Simulation summary

alpha-quartz SiO$_2$, Si self-interstitial, charge +1, spin 1/2, about C1 symmetry, nucleus: O with 3 Si at 1.74 to 1.85 Å, 1.85 Å from the atom with the most spin by r2SCAN on HSE06 geometries (remark: the state is in doubt; in a test radical the isotropic part was over 25% off the all-electron value) -> ¹⁷O A$_{iso}$ -37.6 MHz, anisotropic part b of the ¹⁷O hyperfine interaction (A∥ = a$_{iso}$ + 2b) -4.53 MHz
α-Al2O3 (R-3c), C on Al's site next to interstitial O, charge 0, spin 1/2, about C1 symmetry, nucleus: O with 1 C at 1.32 Å and 2 Al at 1.93 to 1.98 Å, 3.45 Å from the atom with the most spin by r2SCAN on HSE06 geometries (remark: this charge is never the stable one; in a test radical the isotropic part was over 25% off the all-electron value) -> ¹⁷O A$_{iso}$ -9.31 MHz, anisotropic part b of the ¹⁷O hyperfine interaction (A∥ = a$_{iso}$ + 2b) -7.07 MHz
monoclinic HfO$_2$ (#14), Ru interstitial, charge +2, spin 1, about Ci symmetry, nucleus: O with 1 Ru at 2.00 Å and 3 Hf at 2.12 to 2.22 Å, 2.0 Å from the atom with the most spin, mean of 2 alike by r2SCAN on HSE06 geometries (remark: the ground state is unsure; in a test radical the isotropic part was over 25% off the all-electron value) -> ¹⁷O A$_{iso}$ -4.73 MHz, anisotropic part b of the ¹⁷O hyperfine interaction (A∥ = a$_{iso}$ + 2b) -3.05 MHz
wurtzite ZnO, pair made of a substitutional Cu impurity at the Zn site and the H interstitial, charge +1, spin 1/2, about Cs symmetry, nucleus: O with 1 Cu at 1.90 Å and 3 Zn at 2.02 Å, 1.9 Å from the atom with the most spin by PBEsol on HSE06 geometries -> ¹⁷O A$_{iso}$ -34.2 MHz, anisotropic part b of the ¹⁷O hyperfine interaction (A∥ = a$_{iso}$ + 2b) -22.9 MHz, ¹⁷O C$_Q$ -3.33 MHz, site spin magnetisation (Voronoi-cell integration) 0.141 electrons
InGaZnO$_4$ (#10), pair made of a substitutional F impurity at the O site and the F interstitial, Ga and Zn ordered in rows, charge +2, spin 1, on the O site with 2 Ga and 2 Zn at a mean 1.99 Å, about C1 symmetry, nucleus: O with 1 Ga at 1.82 Å and 2 Zn at 2.10 to 2.13 Å, 5.79 Å from the atom with the most spin by PBEsol on HSE06 geometries (remark: the defect's images may have set the spin's place) -> ¹⁷O A$_{iso}$ -15.5 MHz, anisotropic part b of the ¹⁷O hyperfine interaction (A∥ = a$_{iso}$ + 2b) -30.3 MHz, ¹⁷O C$_Q$ -4.75 MHz, site spin magnetisation (Voronoi-cell integration) 0.395 electrons
monoclinic ZrO$_2$ (#14), Zr self-interstitial, charge +3, spin 1/2, about C1 symmetry, nucleus: O with 4 Zr at 2.05 to 2.25 Å, 2.05 Å from the atom with the most spin by DD-PBE0 on HSE06 geometries -> ¹⁷O A$_{iso}$ -0.52 MHz, anisotropic part b of the ¹⁷O hyperfine interaction (A∥ = a$_{iso}$ + 2b) -3.78 MHz, ¹⁷O C$_Q$ -1.55 MHz, site spin magnetisation (Voronoi-cell integration) 0.029 electrons